CsCl3 (space group No. 166); PET-OMat-S (machine-learned potential); formation energy: -1.26 eV/atom
InBSbAs (space group No. 25); r²SCAN+D4 (remark: doubtful: it includes the strain energy of another functional's geometry); formation energy: 0.24 eV/atom
Hf2ZrSe4Te2 (space group P-3m1); DFT (LDA) (remark: doubtful: it includes the strain energy of another functional's geometry); formation energy: -1.15 eV/atom
Hf4WS4Se6 (space group P3m1); vdW-DF-cx (remark: doubtful: it includes the strain energy of another functional's geometry); formation energy: -1.31 eV/atom
NiCaCl6 (space group No. 148); r²SCAN+rVV10 (remark: doubtful: it includes the strain energy of another functional's geometry); formation energy: -1.34 eV/atom
CoPt2Mn (space group No. 139); r²SCAN-L (remark: not the ground state; doubtful: it includes the strain energy of another functional's geometry); formation energy: -0.24 eV/atom
Sb4TeSe3Cl4 (space group No. 156); LDA+SOC (remark: doubtful: it includes the strain energy of another functional's geometry); formation energy: -0.55 eV/atom
Pd7V5 (space group No. 12); PET-OMat-S (machine-learned potential); formation energy: -0.22 eV/atom
SbSeCl (space group C2); rVV10; formation energy: -0.54 eV/atom
Cu5Nb3 (space group No. 123); GAM (remark: doubtful: it includes the strain energy of another functional's geometry); formation energy: 0.18 eV/atom
SnSi7 (space group R-3m); DFT (PBEsol); formation energy: 0.07 eV/atom
CaCu4P2 (space group R-3m); PET-MAD-S 1.6 (machine-learned potential); formation energy: -0.48 eV/atom
ZnIr3Re2 (space group No. 123); MACE-MPA-0 (machine-learned potential); formation energy: -0.22 eV/atom
MnCo4Al2Cd (space group Pmmm); AM05 (remark: doubtful: it includes the strain energy of another functional's geometry); formation energy: -0.15 eV/atom
tetragonal PtS; hybrid DFT (HSE06) (remark: doubtful: it includes the strain energy of another functional's geometry); formation energy: -0.63 eV/atom [lab value: formation enthalpy = -81.6 kJ/mol (cooperite)]
Ag2SrS2 (space group No. 139); DFT (r2SCAN); formation energy: -0.97 eV/atom
Al4CuCo5 (space group No. 123); PET-OMat-S (machine-learned potential); formation energy: -0.42 eV/atom
NaAs3O4Br2 (space group No. 38); DFT (LDA); formation energy: -1.35 eV/atom
Ag2Te3 (space group Immm); DFT (r2SCAN); formation energy: 0.03 eV/atom
ψ-In2Au3; DFT (PBEsol); formation energy: -0.19 eV/atom
C8H9NSe (space group No. 2); r²SCAN+rVV10 (remark: doubtful: it includes the strain energy of another functional's geometry); formation energy: -0.05 eV/atom
AuPt3Zr2Hf2 (space group No. 1); PET-MAD-S 1.6 (machine-learned potential); formation energy: -0.83 eV/atom
AlNbF8 (space group Amm2); r²SCAN+D3(BJ); formation energy: -3.42 eV/atom
SnTiSr2O6 (space group No. 225); DFT (PBEsol); formation energy: -2.77 eV/atom
In2Al2NPAs2 (space group No. 39); hybrid DFT (HSE06) (remark: doubtful: it includes the strain energy of another functional's geometry); formation energy: -0.40 eV/atom
B2 TiNi; DFT (LDA); formation energy: -0.38 eV/atom [lab value: formation enthalpy = -67.7 kJ/mol, or -0.351 eV/atom (B2, 298.15 K, calorimetry)]
Hf3NbSe8 (space group P-6m2); rev-vdW-DF2; formation energy: -1.09 eV/atom
TlLiO (space group No. 186); MACE-MPA-0+D3(BJ) (machine-learned potential); formation energy: -1.26 eV/atom
CGe8Si3 (space group No. 156); DFT (PBEsol); formation energy: 0.25 eV/atom
Sn2Cu5Pd (space group No. 25); DFT (r2SCAN); formation energy: -0.08 eV/atom
HgSnPb2Se4 (space group No. 10); DFT (PBEsol); formation energy: -0.39 eV/atom
ZrCs2I6 (space group No. 225); DFT (PBEsol); formation energy: -1.48 eV/atom